Simulation summary

## LiLa2O3H(010) surface (Immm, No. 71), 3.7 Å film
N12-SX results
remark: doubtful: it includes the strain energy of another functional's geometry
surface formation energy: 0.83 J m-2

## CaIn3Bi2(001) surface (C2/c, No. 15), 13.2 Å film
r2SCAN results
surface formation energy: 0.41 J m-2

## SrPdAgSi2(100) surface (I-4m2, No. 119), 6.5 Å film
vdW-DF3-opt2 results
remark: doubtful: it includes the strain energy of another functional's geometry
surface formation energy: 1.18 J m-2

## Cs2Sb(010) surface (Pnma, No. 62), 9.5 Å film
PBEsol results
surface formation energy: 0.25 J m-2

## Cs2SnHgBr6(10-10) surface (R-3, No. 148), 9.2 Å film
r2SCAN results
remark: doubtful: the cells may differ in a second way, such as a distortion that only some of them made, so their differences needn't come from the stated change
surface formation energy: 0.08 J m-2

## SrLa2Cu6 (P6/mmm), (10-10) surface, 12.8 Å film
PET-OMAD-S (machine-learned potential) results
surface formation energy: 1.01 J m-2

## Fe2NiB (Pnma), (100) surface, 7.9 Å film
LDA results
remark: doubtful: it includes the strain energy of another functional's geometry
surface formation energy: 3.90 J m-2

## Au13Cu2(110) surface (P-1, No. 2), 7.9 Å film
EAM (force field) results
surface formation energy: 1.47 J m-2

## MgInSnBi(110) surface (P4mm, No. 99), 9.7 Å film
LDA results
remark: doubtful: it includes the strain energy of another functional's geometry
surface formation energy: 0.51 J m-2

## Gd2SCl4 (C2/c), (001) surface, 3.4 Å film
r2SCAN results
surface formation energy: 0.45 J m-2

## SrRuPF(100) surface (P4/nmm, No. 129), 14.0 Å film
HSE06 results
remark: doubtful: it includes the strain energy of another functional's geometry
surface formation energy: 1.28 J m-2

## Li2PbF6(11-20) surface (P-31m, No. 162), 5.0 Å film
PET-MAD-S 1.6 (machine-learned potential) results
surface formation energy: 0.54 J m-2